Formula, Space group, Theory, Mean atomic volume [A^3/atom]
ThCdNAs, R-3m, r2SCAN+rVV10, 20.7